Computed values

We ran ωB97M-V/SMD//B3LYP-D4 on the fourth transition state in the aqueous cleavage of the Ge-O bond of Ge(OH)3-OGe(OH)3 (a cluster model of GeO2) by oxalic acid (3 further explicit waters, etchant at 1 mol/L, associative path; at this point: H transfer) and found that its Ge-O Wiberg bond order (bond to the leaving group) is 0.54, its IAO net charge q(Ge) of the central atom is 1.70 e and its IAO partial charge of the leaving oxygen atom is -0.86 e. We ran ωB97M-V/SMD//B3LYP-D4 on the transition state in the aqueous cleavage of the Ge-O bond of Ge(OH)3-OSiH3 (a cluster model of SiGe's oxide) by water (no further explicit waters, etchant at 1 mol/L, direct path with no adduct; at this point: Ge-O forms, Ge-O breaks and H transfer) and found that its Ge-O Wiberg bond order (bond to the leaving group) is 0.35, its IAO net charge q(Ge) of the central atom is 1.76 e, its IAO partial charge of the leaving oxygen atom is -0.95 e and its Ge-O WBO (bond being formed) is 0.51. When the third intermediate in the aqueous cleavage of the Ge-O bond of Ge(OH)F2-OSiH3 (a cluster model of SiGe's oxide) by acid hydrolysis with H3O⁺ (3 further explicit waters, etchant at 1 mol/L, associative path; at this point: adduct) is calculated with ωB97M-V/SMD//B3LYP-D4, the Ge-O Wiberg bond order (bond to the leaving group) is 0.40, the IAO net charge q(Ge) of the central atom is 1.85 e and the IAO partial charge of the leaving oxygen atom is -0.82 e. We ran ωB97M-V/SMD//B3LYP-D4 on the first intermediate in the aqueous cleavage of the Ge-O bond of Ge(OGeH3)(OH)2-OGeH3 (a cluster model of GeO2) by HF with H3O⁺ (3 further explicit waters, etchant at 1 mol/L, its parts already together, associative path; at this point: adduct) and found that its Ge-O Wiberg bond order (bond to the leaving group) is 0.74, its IAO net charge q(Ge) of the central atom is 1.76 e, its IAO partial charge of the leaving oxygen atom is -0.92 e and its bond order (Wiberg) of the new Ge–F linkage is 0.48. We ran ωB97M-V/SMD//B3LYP-D4 on the second intermediate of the Ge(OH)3–OGe(OH)3 cluster (modelling GeO2) during acid hydrolysis of its Ge–O bond with H3O⁺ in water (4 further explicit waters, etchant at 1 mol/L, associative path; at this point: adduct) and found that its Ge-O Wiberg bond order (bond to the leaving group) is 0.42, its IAO net charge q(Ge) of the central atom is 1.76 e and its IAO partial charge of the leaving oxygen atom is -0.79 e.